DFT results

With LAK on r2SCAN geometries, we obtain for an O atom (bonded to 2 In and 2 Ga; 3.06 Å from the defect) at interstitial H (charge +1; as a hydroxyl; nearest metals Ga at 2.5 Å, Ga at 2.5 Å, Zn at 2.9 Å, In at 3.0 Å and In at 3.9 Å) in amorphous In-Ga-Zn oxide (In:Ga:Zn = 1:2:1) (remark: such values missed their lab check; a learned potential made the glass) an electric quadrupole coupling constant C_Q of the O-17 nucleus of -2.64 MHz.
Calculations on an O atom (bonded to 1 Ga and 2 Zn; 3.57 Å from the defect) at an O vacancy (charge +2; the missing O was bonded to 1 Ga and 2 Zn; nearest metals Ga at 1.9 Å, Zn at 2.6 Å, Zn at 3.0 Å, Ga at 3.0 Å and Zn at 3.6 Å) in amorphous GaZnO_x (Ga/Zn = 1/2) with LAK on r2SCAN geometries (remark: such values missed their lab check; a learned potential made the glass) yield an electric quadrupole coupling constant C_Q of the O-17 nucleus of 2.89 MHz.